Calculated properties

formula & system & theory & mean nearest-neighbour distance [angstrom] & vertical distance between the top and bottom atoms [angstrom] & distance from a substituent to the closest unsubstituted atom of the slab [angstrom] \\
\hline
GeTe & (100) film, about 12 Å thick, with Pb for the outermost Ge & DFT (PBEsol) & 2.952 & 10.62 & 3.144 \\